{"compound": "RhAuSn2", "space_group": "P-3m1", "system": "Ni substituting for Rh, 1 in 9", "method": "r²SCAN", "a-axis lattice constant [angstrom]": 4.161, "lattice constant c [angstrom]": 5.482, "doped-site bond distance d_avg, averaged over the 8 nearest neighbours [angstrom]": 2.659, "volume change per atom [%]": -0.511}
{"compound": "ZrAu₆Ag", "space_group": "C2/m, monoclinic", "system": "neutral Ag vacancy, 32-site supercell", "method": "r2SCAN+SOC", "density of states within about 0.4 eV of the Fermi energy [states/eV per atom]": 0.409}
{"compound": "ordered In₀.₅Al₀.₅P", "space_group": "Cm, monoclinic", "system": "Ge substitutional on P (site 1 of 6), 1 out of 18", "method": "DFT-LDA", "remark": "doubtful: it includes the strain energy of another functional's geometry", "energy of substitution [eV]": 1.61}
{"compound": "HfS3", "space_group": "P21/m", "system": "Ga substituting for Hf, 1 in 8", "method": "r2SCAN+D3(BJ)", "total magnetic moment per cell [μB]": 1, "largest atomic spin magnetic moment [μB]": 0.141}
{"compound": "LiIrGa2", "space_group": "Fm-3m", "system": "Sn substituting for Ga, 1 in 16", "method": "GGA-PBEsol", "a-axis lattice constant [angstrom]": 6.054, "doped-site bond distance d_avg, averaged over the 8 nearest neighbours [angstrom]": 2.687, "volume change per atom [%]": 1.835}
{"compound": "Ti₃MoC₄", "space_group": "I4/mmm, tetragonal", "system": "(100) face, t_film = 8.6 Å", "method": "HSE", "density of states within about 0.2 eV of the Fermi energy [states/eV per atom]": 0.174}
{"compound": "V₃Al", "space_group": "Cmmm, orthorhombic", "system": "(010) face, t_film = 6.4 Å", "method": "HSE", "computed band-gap energy [eV]": 0.00, "experiment": "bulk V3Al (phase not stated): band gap = 0 eV (a metal, no gap)"}
{"compound": "NiPt3Ge2", "space_group": "Pmc21", "method": "SOGGA", "remark": "doubtful: it relaxed to a cell whose proportions differ from the given one's by over 8%", "density of states within about 0.4 eV of the Fermi energy [states/eV per atom]": 0.432}
{"compound": "NiPo", "space_group": "P63/mmc", "system": "(10-10) surface, 3.6 Å film", "method": "DFT-LDA", "density of states within about 0.2 eV of the Fermi energy [states/eV per atom]": 0.809}
{"compound": "YBiSb₄O₈BrCl", "space_group": "I4mm, tetragonal", "method": "SG4", "volume per atom [A^3/atom]": 15.8}
{"compound": "Fe₂Ir", "space_group": "C2/m, monoclinic", "system": "(110) face, t_film = 10.5 Å", "method": "GGA-PBEsol", "density of states within about 0.2 eV of the Fermi energy [states/eV per atom]": 1.272, "spin polarization ratio near the Fermi energy [%]": -0.81, "largest atomic spin magnetic moment [μB]": 2.834}
{"compound": "Mg3Te2Se", "space_group": "Immm", "method": "MS-B86bl", "orientationally averaged effective hole mass (harmonic average) [m_0]": 0.499, "energy of mixing ΔE_mix (reference states: MgSe and MgTe, both in space group Fm3̄m) [meV atom⁻¹]": 22.70}
{"compound": "CsRbHgSn", "space_group": "Amm2, orthorhombic", "method": "HISS", "computed largest energy gap near the Fermi level [eV]": 0.632, "computed energy gap between occupied and unoccupied states [eV]": 0.632}
{"compound": "Ag3InSn2", "space_group": "Cmcm", "method": "GGA-PBEsol", "density of states within about 0.4 eV of the Fermi energy [states/eV per atom]": 0.332}
{"compound": "ordered Cd₀.₈Zn₀.₂Se₀.₂Te₀.₈", "space_group": "Cm, monoclinic", "system": "neutral Te vacancy (site 4 of 4), 30-site supercell", "method": "GW (G0W0 from r2SCAN)", "computed largest energy gap near the Fermi level [eV]": 1.465, "computed energy gap between occupied and unoccupied states [eV]": 1.465}
{"compound": "Sr₃YPd₈", "space_group": "Cm, monoclinic", "system": "neutral Sr vacancy (next to 12 Pd, 3 Sr and 1 Y), 36-atom cell, chemical potentials of the pure elements", "method": "PET-OMAD-S (machine-learned potential)", "formation energy [eV]": 1.40}